gas-phase reaction Cr(CO)5(PF3) → Cr(CO)5 + PF3 by a collision-limit estimate on CCSD(T)//PBE0-D3(BJ) (remark: not checked against measurements) → log10 k∞ (s⁻¹), upper bound, 200 °C -1.2, log10 k∞ (s⁻¹), upper bound, 300 °C 2.2, log10 k∞ (s⁻¹), upper bound, 400 °C 4.6
gas-phase reaction SiH3(OH) → SiH3 + OH by a collision-limit estimate on CCSD(T)//PBE0-D3(BJ) (remark: not checked against measurements) → log10 k∞ (s⁻¹), upper bound, 200 °C -38.9, log10 k∞ (s⁻¹), upper bound, 300 °C -29.1, log10 k∞ (s⁻¹), upper bound, 400 °C -22.2
gas-phase reaction [In(OSiMe3)3]2 → 2 In(OSiMe3)3 by a collision-limit estimate on ωB97M-V//PBE0-D3(BJ) (remark: not checked against measurements) → log10 k∞ (s⁻¹), upper bound, 200 °C -7.1, log10 k∞ (s⁻¹), upper bound, 300 °C -1.9, log10 k∞ (s⁻¹), upper bound, 400 °C 1.7
gas-phase reaction TeMe(CF3) → TeMe + CF3 by a collision-limit estimate on r2SCAN-D4//PBE0-D3(BJ) (remark: not checked against measurements; spin-orbit coupling is treated only roughly) → log10 k∞ (s⁻¹), upper bound, 200 °C -4.2, log10 k∞ (s⁻¹), upper bound, 300 °C -0.3, log10 k∞ (s⁻¹), upper bound, 400 °C 2.4